Calculations on the W7S30(001) surface in P1, No. 1 with r2SCAN+rVV10 yield an ionization potential (semilocal DFT) of 5.62 eV.
Calculations on LiCuO2 in Pmmn with r2SCAN+U+rVV10 yield a mass density of 4.57 g/cc and a ΔE vs. competing phases of 62 meV atom⁻¹.
Calculations on Re2V4Ti4O25 in P-1, No. 2 with r2SCAN+rVV10 yield a G of 15 GPa and a Young's modulus of 38 GPa.
Calculations on Tl2MoO6 in Aea2 with r2SCAN meta-GGA (remark: no self-trapped carrier was found) yield a self-trapping energy of the electron polaron of 0.00 eV.
With r2SCAN meta-GGA, we obtain for ZnCuS2 in I-42d, No. 122 a ΔEf of -0.57 eV per atom.
Calculations on MnLiKAs2O6 in P21, No. 4 with r2SCANh yield a ΔEf of -1.77 eV per atom.
With r2SCAN meta-GGA, we obtain for pyrite CuS2 a ΔEf of -0.18 eV per atom.
With r2SCAN meta-GGA, we obtain for V3AlO6 in R-3, No. 148 a maximum magnetic moment on an individual atom of 1.51 μB, a spontaneous magnetization of 0.00 T and an energy gain of the FM state over the most stable alternative spin configuration of -26 meV per magnetic atom.
Calculations on Sn10In12Mg2PTe23 in Imm2, No. 44 with r2SCAN+rVV10 yield a G of 19 GPa and a Young's modulus of 51 GPa.
Calculations on B14As3P11 in R3m, No. 160 with r2SCAN+rVV10 yield a mass density of 3.53 g/cc, a ΔE vs. competing phases of 18 meV atom⁻¹ and an E_coh per atom of 5.27 eV per atom.
With r2SCAN meta-GGA, we obtain for the Si3Te2O12(11-26) surface in R-3, No. 148 a surface energy σ of 1.37 J/m².
When InSe (phase not stated) is measured, the band gap is 1.3 eV (298 K, direct, bulk). With HSE06 hybrid DFT, we obtain for InSe in R-3m, No. 166 a calculated band gap of 1.11 eV.